clean Si(111)-2×2 with adatoms, band of the Si-Si stretch of SiH3 bonded to Si (mixed with the motion of the slab's own bonds; 2 modes per cell) at the reacting site after the step Si2H6(g) → SiH3* + SiH3* (at an adatom and the nearest rest atom (bare Si and bare Si)), 1.5 nm² cell by r2SCAN+rVV10 (remark: the product may have lower forms; less sure, as it couples to atoms that were held) => harmonic wavenumber of the band's lowest mode 457 cm-1, harmonic wavenumber of the band's highest mode 478 cm-1
β-Si₃N₄(0001) surface terminated with 6.0 NH₂ and 6.0 NH per nm², band of the rock of CH3 bonded to N (mixed with the antisymmetric N-C stretch of CH3 bonded to N; the 2nd highest in wavenumber of 4 such; 3 modes per cell) at the reacting site after the step N-H* + HfCp(NMe2)3 → N-Hf(C5H5)(NMe2)2* + HNMe2, 1.5 nm² surface cell by r2SCAN+rVV10 (remark: such values missed their lab check in r2SCAN+rVV10; the product may have lower forms) => harmonic wavenumber of the band's lowest mode 1148 cm-1, harmonic wavenumber of the band's highest mode 1157 cm-1
α-cristobalite SiO2(101) with 4.9 single silanols per nm², band of the rock of CH3 bonded to N (the 4th highest in wavenumber of 5 such; 4 modes per cell) at the reacting site after the step O-H* + SiMe2(NMe2)2 → O-SiMe(NMe2)2* + CH4, 1.6 nm² cell by r2SCAN+rVV10 (remark: such values missed their lab check in r2SCAN+rVV10; the product may have lower forms) => harmonic wavenumber of the band's lowest mode 1076 cm-1, harmonic wavenumber of the band's highest mode 1117 cm-1, harmonic wavenumber (as seen by a field normal to the surface) 1109 cm-1, harmonic wavenumber (as seen by a field parallel to the surface) 1104 cm-1
GaN(0001) with a full mixed monolayer on the first-layer Ga atoms (75% NH₂, 25% NH₃), band of the torsion of NH2 bonded to Ga (the 4th highest in wavenumber of 4 such; 2 modes per cell), 1.0 nm² surface cell by r2SCAN+rVV10 (remark: the slab has an unscreened polarization field; less sure, as it couples to atoms that were held) => harmonic wavenumber of the band's lowest mode 356 cm-1, harmonic wavenumber of the band's highest mode 361 cm-1
hydroxylated α-Al₂O₃(0001) (15.3 bridging OH/nm²), band of the rock of CH3 bonded to N (the 3rd highest in wavenumber of 3 such; 2 modes per cell) at the reacting site after the step O-H* + SiMe2(NMe2)2 → O-SiMe2(NMe2)* + HNMe2, 1.4 nm² surface cell by r2SCAN+rVV10 (remark: such values missed their lab check in r2SCAN+rVV10; the product may have lower forms) => harmonic wavenumber of the band's lowest mode 1085 cm-1, harmonic wavenumber of the band's highest mode 1113 cm-1
OH-terminated monoclinic HfO₂(001) (7.6 bridging OH nm⁻²), band of the rock of CH3 bonded to Si (mixed with the antisymmetric Si-C stretch of CH3 bonded to Si; the 2nd highest in wavenumber of 3 such; 2 modes per cell) at the reacting site after the step O-H* + SiMe3(NMe2) → O-SiMe3* + HNMe2, 1.1 nm² surface cell by r2SCAN+rVV10 (remark: such values missed their lab check in r2SCAN+rVV10; the product may have lower forms) => harmonic wavenumber of the band's lowest mode 748 cm-1, harmonic wavenumber of the band's highest mode 765 cm-1, harmonic wavenumber (as seen by a field normal to the surface) 753 cm-1, harmonic wavenumber (as seen by a field parallel to the surface) 763 cm-1